r2SCAN+rVV10 predicts that Y2AgBi4 (space group P-4m2) has a mean Y Bader volume of 17.7 Å^3, a mean Ag Bader volume of 23.4 Å^3 and a mean Bi Bader volume of 35.0 Å^3.

r2SCAN gives V3Ni12Al (space group No. 123) a density of states at the Fermi level of 0.75 per eV per atom.

HSE06 predicts that Nd[B(OH)4](SO4)·2H2O (space group No. 11) (remark: 4f levels left out) has a calculated min. direct gap of 7.54 eV.

r2SCAN gives EuScIn6 (space group P4/mmm) a Eu 5d PDOS per atom integrated over occupied states of 2.2, a centroid of the occupied Eu 5d PDOS (EF = 0) of -2.59 eV, a Eu 4f PDOS per atom integrated over occupied states of 6.8, a centroid of the occupied Eu 4f PDOS (EF = 0) of -0.58 eV, a Sc 3d PDOS per atom integrated over occupied states of 2.0 and a centroid of the occupied Sc 3d PDOS (EF = 0) of -1.62 eV.

r2SCAN+rVV10 predicts that Ba2MgBi2 (space group No. 72) has a C11 of 48.4 GPa, a C12 of 24.0 GPa, a C13 of 19.1 GPa, a C22 of 59.9 GPa, a C23 of 12.7 GPa and a C33 of 63.5 GPa.

r2SCAN gives Hf3CuAl3Ge2 (space group No. 189) a hafnium 5d density of states at the Fermi energy per eV per hafnium atom of 0.28, a copper 3d density of states at the Fermi energy per eV per copper atom of 0.024, an aluminum 3p density of states at the Fermi energy per eV per aluminum atom of 0.041, a germanium 4s density of states at the Fermi energy per eV per germanium atom of 0.003 and a germanium 4p density of states at the Fermi energy per eV per germanium atom of 0.020.

r2SCAN gives La3Mg2Pd4 (space group No. 12) an interband ε2 at 0.5 eV of 79, an interband ε2 at 0.75 eV of 53, an interband ε2 at 1 eV of 36, an interband ε2 at 1.25 eV of 29, an interband ε2 at 1.5 eV of 20 and an interband ε2 at 2 eV of 12.

r2SCAN predicts that VNi4Zn3 (space group P4/mmm) has a G of 76.8 GPa, a Young modulus of 202 GPa, a Poisson coefficient of 0.32, a density of 8.64 g cm⁻³, a bulk modulus (K) of 182 GPa and a universal elastic anisotropy index of 1.5.

r2SCAN gives VRuRhGa (space group No. 216) an unscreened intraband plasma energy of 2.10 eV, a position of the lowest plasmon resonance of 15.39 eV, a total solar absorptance of an opaque surface of 44 %, a visible light transmittance of a 10 nm film of 14 % and an average interband ε₂ between 800 and 2500 nm of 28.

r2SCAN predicts that Rb8Ga5H15 (space group Fd-3) has a mean Rb Bader volume of 30.5 Å^3, a mean Ga Bader volume of 20.2 Å^3 and a mean H Bader volume of 15.5 Å^3.

r2SCAN shifted to the HSE06 gap gives Na4Sn4(C2O4)3F6 (space group No. 2) a refractive index extrapolated to infinite wavelength of 1.78, an ε_inf of 3.15, a 589 nm refractive index of 1.83, a birefringence Δn at long wavelengths of 0.314, an optical birefringence at 589 nm of 0.363 and a V-number of 18.

r2SCAN gives MgHgF6 (space group No. 148) a total magnetic moment per atom of 0.25 Bohr magnetons per atom.